Calculated properties

formula, case, functional, remark, result
2H-MoTe2 (P63/mmc) with F on 1% of the Te sites (2.6×10²⁰ cm⁻³), "bulk layered crystal, periodic array of neutral dopants, at the undoped r2SCAN+rVV10 lattice, site symmetry m, no spin-orbit coupling", TASK on r2SCAN+rVV10 geometries, "not checked against measurements; another form is close in energy, and other methods may prefer it", total magnetic moment per dopant 1 μB; local magnetic moment of F 0.03 μB; magnetic moment μNN on the neighbors of F 1.22 μB
Pmc21 MgZnO2 doped with 1.3×10^21 cm^-3 Mo on Zn sites (6.25% substitution), "ordered alloy, periodic array of neutral dopants, at the undoped r2SCAN lattice, site symmetry 1, no spin-orbit coupling", TASK on r2SCAN geometries, "not checked against measurements; another form is close in energy, and other methods may prefer it", total magnetic moment per dopant 4 μB; local magnetic moment of Mo 2.97 μB; magnetic moment μNN on the neighbors of Mo 0.16 μB
"AlN (hexagonal, P63mc) with 6.25% S occupancy on the N site (3.0×10²¹ cm⁻³)", "neutral dopants arranged periodically, fixed undoped r2SCAN cell, without spin-orbit interaction", LAK on r2SCAN geometries, not checked against measurements, total magnetic moment per dopant 1 μB; local magnetic moment of S 0.00 μB; magnetic moment μNN on the neighbors of S 0.23 μB
F-43m SiGe host with vanadium incorporated at 3.12% of the silicon lattice positions (7.3×10²⁰ cm⁻³), "ordered-alloy model without spin-orbit coupling, periodic arrangement of neutral dopant atoms, undoped bulk r2SCAN cell dimensions", TASK on r2SCAN geometries, not checked against measurements, total magnetic moment per dopant 2.75 μB; local magnetic moment of V 2.45 μB; magnetic moment μNN on the neighbors of V -0.21 μB
"V-doped 2H-MoTe2 (P63/mmc, 12.5% of Mo sites substituted, 1.6×10²¹ cm⁻³)", "layered bulk, neutral dopants in a periodic supercell, undoped r2SCAN+rVV10 lattice parameters, without SOC", r2SCAN on r2SCAN+rVV10 geometries, not checked against measurements, total magnetic moment per dopant 0.91 μB; local magnetic moment of V 0.85 μB; magnetic moment μNN on the neighbors of V -0.23 μB
N-doped 2H-MoTe2 (P63/mmc) with 1% of Te sites substituted (2.6×10²⁰ cm⁻³), "layered bulk, neutral dopants in a periodic supercell, undoped r2SCAN+rVV10 lattice parameters, without SOC", r2SCAN on r2SCAN+rVV10 geometries, not checked against measurements; its carriers are neither clearly free nor bound, total magnetic moment per dopant 0.90 μB; local magnetic moment of N 0.11 μB; magnetic moment μNN on the neighbors of N -0.04 μB
F-43m InAs host with hafnium incorporated at 3.12% of the indium lattice positions (5.6×10²⁰ cm⁻³), "ordered neutral dopants, r2SCAN+rVV10 lattice parameters of the pristine host, spin-orbit coupling neglected", r²SCAN, "not checked against measurements; dopant states pin the Fermi level, so the carrier count is an estimate", total magnetic moment per dopant 0.35 μB; local magnetic moment of Hf 0.15 μB; magnetic moment μNN on the neighbors of Hf -0.01 μB
2H-MoSe2 (P63/mmc) with Sn on 4.17% of the Mo sites (6.7×10²⁰ cm⁻³), "bulk layered crystal, periodic array of neutral dopants, at the undoped r2SCAN+rVV10 lattice, no spin-orbit coupling", TASK on r2SCAN+rVV10 geometries, not checked against measurements, total magnetic moment per dopant 2 μB; local magnetic moment of Sn 0.01 μB; magnetic moment μNN on the neighbors of Sn -0.03 μB
"3C-SiC:Tl (F-43m, [Tl] = 1.5×10²¹ cm⁻³, 3.12% of C sites)", "neutral dopants arranged periodically, fixed undoped r2SCAN cell, without spin-orbit interaction", LAK on r2SCAN geometries, not checked against measurements, total magnetic moment per dopant 1.05 μB; local magnetic moment of Tl 0.25 μB; magnetic moment μNN on the neighbors of Tl 0.18 μB
In2O3 (Ia-3) with Ce on 3.12% of the In sites (9.5×10²⁰ cm⁻³), "periodic array of neutral dopants, site beside 6 O, at the undoped r2SCAN lattice, site symmetry 2, no spin-orbit coupling", LAK on r2SCAN geometries, "not checked against measurements; another form is close in energy, and other methods may prefer it; dopant states pin the Fermi level, so the carrier count is an estimate", total magnetic moment per dopant 0.55 μB; local magnetic moment of Ce 0.61 μB; magnetic moment μNN on the neighbors of Ce -0.05 μB
Pmc21 MgZnO2 doped with 1.3×10^21 cm^-3 Nb on Mg sites (6.25% substitution), "ordered-alloy model without spin-orbit coupling, periodic arrangement of neutral dopant atoms, undoped bulk r2SCAN cell dimensions", r²SCAN, not checked against measurements, total magnetic moment per dopant 2.02 μB; local magnetic moment of Nb 1.48 μB; magnetic moment μNN on the neighbors of Nb 0.11 μB